{"formula": "cobalt palladium germanide CoPdGe₂", "sg": "No. 4", "xc": "LDA", "density of states within about 0.2 eV of the Fermi level [states/eV per atom]": 0.518}
{"formula": "zirconium vanadium silicide ZrVSi₄", "sg": "No. 22", "xc": "PBEsol", "density of states within about 0.2 eV of the Fermi level [states/eV per atom]": 0.299}
{"formula": "titanium niobium nitride Ti₄NbN₅", "sg": "No. 12", "xc": "PBE", "density of states within about 0.2 eV of the Fermi level [states/eV per atom]": 0.435}
{"formula": "barium chromium bismuth oxide BaCr₂Bi₂O", "sg": "No. 123", "xc": "LDA+U", "density of states within about 0.2 eV of the Fermi level [states/eV per atom]": 0.376, "spin polarisation near the Fermi level [%]": 2.86, "largest spin moment on one atom [μB]": 3.370}
{"formula": "titanium rhenium selenide TiReSe₄", "sg": "No. 187", "case": "cell parameters taken from WReSe₄", "xc": "PBE+D3(BJ)", "density of states within about 0.2 eV of the Fermi level [states/eV per atom]": 0.748, "spin polarisation near the Fermi level [%]": 19.64, "largest spin moment on one atom [μB]": 0.380}
{"formula": "AlB3N3Sb", "sg": "Pmm2", "xc": "vdW-DF-C09", "remark": "doubtful", "density of states within about 0.2 eV of the Fermi level [states/eV per atom]": 0.137}
{"formula": "Bi1 Cd1 Sb1 Sn1", "sg": "No. 160", "case": "cell parameters taken from PbSnSbBi", "xc": "PBE", "density of states within about 0.2 eV of the Fermi level [states/eV per atom]": 0.704, "mean Fermi velocity [10⁵ m/s]": 5.392}
{"formula": "barium manganese nickel oxide Ba₂MnNiO₆", "sg": "No. 123", "case": "under uniaxial strain of -0.5% in the [110] direction", "xc": "PBE", "density of states within about 0.2 eV of the Fermi level [states/eV per atom]": 0.938, "spin polarisation near the Fermi level [%]": 0.54, "largest spin moment on one atom [μB]": 2.363, "energy relative to the unstrained cell [meV/atom]": 0.192, "uniaxial stress, positive in tension [GPa]": -0.983}
{"formula": "Bi2 Mg4 P2 Pb1", "sg": "No. 123", "xc": "PBE", "density of states within about 0.2 eV of the Fermi level [states/eV per atom]": 0.595}
{"formula": "In1 O4 Sb3 Se2", "sg": "No. 38", "case": "under 8 GPa pressure", "xc": "LAK", "density of states within about 0.2 eV of the Fermi level [states/eV per atom]": 0.036}
{"formula": "C2 Si1 V1", "sg": "No. 156", "xc": "rSCAN", "density of states within about 0.2 eV of the Fermi level [states/eV per atom]": 0.370}
{"formula": "ZnCuS2", "sg": "P4/nmm", "case": "at 2 GPa", "xc": "LDA", "density of states within about 0.2 eV of the Fermi level [states/eV per atom]": 0.388}
{"formula": "strontium copper antimonide SrCuSb", "sg": "No. 194", "case": "+2% biaxial strain parallel to (0001)", "xc": "PBEsol", "density of states within about 0.2 eV of the Fermi level [states/eV per atom]": 0.044, "energy relative to the unstrained cell [meV/atom]": 8.113}
{"formula": "Nb1 S2 Se2 W1", "case": "two-dimensional (2D) nanosheet, strained +0.75% along both in-plane axes", "xc": "GFN1-xTB (tight binding)", "remark": "doubtful: it relaxed to a cell whose proportions differ from the given one's by over 8%", "density of states within about 0.2 eV of the Fermi level [states/eV per atom]": 0.426, "energy relative to the unstrained cell [meV/atom]": 1.377, "mean in-plane stress, positive in tension [N/m]": 0.745}
{"formula": "intermetallic LiMg₂", "sg": "No. 194", "case": "uniaxial strain ∥ [0001]: +2%, transverse dimensions constant", "xc": "r2SCAN", "remark": "doubtful", "density of states within about 0.2 eV of the Fermi level [states/eV per atom]": 0.366}
{"formula": "Pd", "sg": "Fm-3m", "xc": "WC+SOC", "density of states within about 0.2 eV of the Fermi level [states/eV per atom]": 2.221, "mean Fermi velocity [10⁵ m/s]": 2.840}
{"formula": "ε-Ti₂N", "xc": "revPBE+SOC", "density of states within about 0.2 eV of the Fermi level [states/eV per atom]": 0.475}
{"formula": "In3 Sb1 Te6", "sg": "No. 160", "xc": "r²SCAN+D3(BJ)", "density of states within about 0.2 eV of the Fermi level [states/eV per atom]": 0.196}
{"formula": "hafnium titanium nitride HfTiN", "sg": "No. 65", "case": "under uniaxial strain of -3% in the [010] direction", "xc": "PBEsol", "density of states within about 0.2 eV of the Fermi level [states/eV per atom]": 0.452, "energy relative to the unstrained cell [meV/atom]": 15.27, "uniaxial stress, positive in tension [GPa]": -12.31}
{"formula": "Bi", "sg": "No. 129", "xc": "LDA", "remark": "doubtful", "density of states within about 0.2 eV of the Fermi level [states/eV per atom]": 0.553, "mean Fermi velocity [10⁵ m/s]": 13.90}
{"formula": "strontium gallium vanadium oxide Sr₂GaVO₆", "sg": "No. 123", "xc": "PBEsol", "density of states within about 0.2 eV of the Fermi level [states/eV per atom]": 0.093}
{"formula": "hcp Y", "sg": "P63/mmc", "xc": "PBEsol", "density of states within about 0.2 eV of the Fermi level [states/eV per atom]": 1.875, "mean Fermi velocity [10⁵ m/s]": 3.008, "Drude plasma energy (mean over directions) [eV]": 4.184, "Drude plasma energy (in the basal plane) [eV]": 3.523, "Drude plasma energy (along c) [eV]": 5.264, "resistivity times mean free path, ρλ (mean over directions) [10⁻¹⁶ Ω m²]": 9.797}
{"formula": "intermetallic In₃Sn", "sg": "No. 139", "xc": "PBEsol", "density of states within about 0.2 eV of the Fermi level [states/eV per atom]": 0.426, "mean Fermi velocity [10⁵ m/s]": 11.99}
{"formula": "A15 Zr₃Au", "sg": "No. 223", "case": "+2% biaxial strain parallel to (110)", "xc": "PBEsol", "density of states within about 0.2 eV of the Fermi level [states/eV per atom]": 1.101}
{"formula": "γ-TiCu", "case": "uniaxial strain ∥ [001]: -3%, transverse dimensions constant", "xc": "LDA (VWN)", "density of states within about 0.2 eV of the Fermi level [states/eV per atom]": 0.597, "mean Fermi velocity [10⁵ m/s]": 3.710}
{"formula": "tantalum niobium nitride TaNb₃N₄", "sg": "No. 166", "case": "under 8 GPa pressure", "xc": "PBE", "density of states within about 0.2 eV of the Fermi level [states/eV per atom]": 0.442}
{"formula": "C2 Ge2 Si3 Sn1", "sg": "No. 8", "xc": "LDA", "density of states within about 0.2 eV of the Fermi level [states/eV per atom]": 0.239}
{"formula": "NaHg2", "sg": "Fd-3m", "case": "on the lattice of NaAg2", "xc": "WC", "remark": "doubtful", "density of states within about 0.2 eV of the Fermi level [states/eV per atom]": 0.299}
{"formula": "SrZn2Sb2", "sg": "P-3m1", "case": "on the lattice of CaZn2Sb2", "xc": "PBE", "remark": "doubtful", "density of states within about 0.2 eV of the Fermi level [states/eV per atom]": 0.046}
{"formula": "gamma-MoC", "case": "under uniaxial strain of -1% in the [0001] direction", "xc": "PBE", "density of states within about 0.2 eV of the Fermi level [states/eV per atom]": 0.216, "mean Fermi velocity [10⁵ m/s]": 5.623, "energy relative to the unstrained cell [meV/atom]": 2.700, "uniaxial stress, positive in tension [GPa]": -8.029}
{"formula": "Hf3 Se5 Te1", "sg": "No. 156", "xc": "PBE+D3(BJ)", "remark": "doubtful", "density of states within about 0.2 eV of the Fermi level [states/eV per atom]": 0.140}
{"formula": "lead ruthenium tantalum oxide Pb₂RuTaO₆", "sg": "No. 225", "case": "under 4 GPa pressure", "xc": "PBEsol", "density of states within about 0.2 eV of the Fermi level [states/eV per atom]": 0.336, "spin polarisation near the Fermi level [%]": -53.40, "largest spin moment on one atom [μB]": 0.701}